Simulation summary

With RPBE, we obtain for a neutral V_As center in Al3AsSb2 [P-4m2] (24-atom cell, from the pure elements) (remark: doubtful: it includes the strain energy of another functional's geometry) an E_form of 3.27 eV.
Calculations on a neutral H_i center in ReSTe [I-4m2] (24-atom cell, from the pure elements) with DFT-r2SCAN yield an E_form of 1.53 eV.
With DFT-PBEsol, we obtain for a neutral H interstitial in BiInO3 [R32] (30-atom cell, from the pure elements) an E_form of 1.12 eV.
With DFT (LDA), we obtain for a neutral V_S center (site 1 of 3) in Bi2Sb2S3Te3 [Cm] (30-atom cell, from the pure elements) (remark: doubtful: it includes the strain energy of another functional's geometry) an E_form of 2.09 eV.
Calculations on a neutral F_i center in 3C-silicon carbide (54-atom cell, Si-rich) with DFT (LDA) yield an E_form of 1.98 eV.
Calculations on a neutral V_Si center (14-fold site) in TiTaSi4 [F222] (36-atom cell, from the pure elements) with DFT-r2SCAN yield an E_form of 2.12 eV.
With vdW-DF-C09, we obtain for a neutral In_Ga center in CuPt-ordered In0.5Ga0.5As (28-atom cell, from the pure elements) (remark: doubtful: it includes the strain energy of another functional's geometry) an E_form of 0.23 eV.
Calculations on a neutral V_Sn center in PbSnSTe [R3m] (28-atom cell, from the pure elements) with r²SCAN+rVV10 (remark: doubtful: it includes the strain energy of another functional's geometry) yield an E_form of 1.45 eV.
With DFT-r2SCAN, we obtain for a neutral V_B center in GaBN2 [P3m1] (36-atom cell, from the pure elements) an E_form of 6.12 eV.
Calculations on a neutral V_Te center (next to 3 Cd and 1 Mg) in ordered Mg0.5Cd0.5Te [R3m] (28-atom cell, from the pure elements) with SevenNet-l3i5 (machine-learned potential) yield an E_form of 2.51 eV.
Calculations on a neutral V_Te center in ordered MoS1.5Te0.5 [P3m1] (24-atom cell, from the pure elements) with rev-vdW-DF2 yield an E_form of 1.50 eV.
Calculations on a neutral Te_Pd center in PtPdTe4 [P2_1/c] (24-atom cell, from the pure elements) with rev-vdW-DF2 (remark: doubtful) yield an E_form of 2.83 eV.
Calculations on a neutral Si_C center in GeSi4C [P3m1] (24-atom cell, from the pure elements) with rVV10 (remark: doubtful: it includes the strain energy of another functional's geometry) yield an E_form of -1.01 eV.
Calculations on a neutral V_O center (site 5 of 5) in Ba2Pd7Hg3O14 [C2/m] (26-atom cell, from the pure elements) with MACE-MPA-0 (machine-learned potential) yield an E_form of 1.81 eV.
Calculations on a neutral V_Te center (site 2 of 3) in MgZn5S3Te3 [Pm] (24-atom cell, from the pure elements) with PET-MAD-S 1.6 (machine-learned potential) yield an E_form of 3.27 eV.
Calculations on a neutral V_N center (site 6 of 6) in In2GaAl3N6 [P3m1] (36-atom cell, from the pure elements) with SevenNet-0 (machine-learned potential) yield an E_form of 1.02 eV.
Calculations on a neutral Pb_Se center in ordered PbS0.5Se0.5 [R-3m] (28-atom cell, from the pure elements) with DFT (LDA) yield an E_form of 2.63 eV.
Calculations on a neutral V_Cl center in K3BaSe2Cl [P4/mmm] (28-atom cell, from the pure elements) with PET-OMat-S (machine-learned potential) yield an E_form of 4.09 eV.
Calculations on a neutral N vacancy in In2CN [R-3m] (28-atom cell, from the pure elements) with DFT-r2SCAN yield an E_form of -0.24 eV.
Calculations on a neutral V_O center (site 1 of 3) in ordered Mg0.2Zn0.8O [R-3m] (40-atom cell, from the pure elements) with DFT-r2SCAN yield an E_form of 5.79 eV.
With PET-OMat-S (machine-learned potential), we obtain for a neutral V_Al center in khatyrkite (Al2Cu) (24-atom cell, Al-rich) an E_form of 0.96 eV.
Calculations on a neutral V_Si center (site 1 of 4) in Ge11Si4C [Pm] (32-atom cell, from the pure elements) with DFT-PBE yield an E_form of 1.99 eV.
With DFT-PBEsol, we obtain for a neutral Mg_Sb center in Mg6GaSb [Pmm2] (32-atom cell, from the pure elements) (remark: doubtful) an E_form of 0.58 eV.
With MACE-MPA-0 (machine-learned potential), we obtain for a neutral P_Ni center in NiSi3P4 [Fmm2] (under +0.75% of biaxial strain in the (110) plane, 32-atom cell, from the pure elements) an E_form of 3.16 eV.